DFT results

Crystal & Symmetry & Theory & E$_f$ (RPA) [eV/atom] \\
\hline
Ca2LaNbO6 & P21 & the RPA on formation and cohesion (on PBEsol's orbitals) & -3.28 \\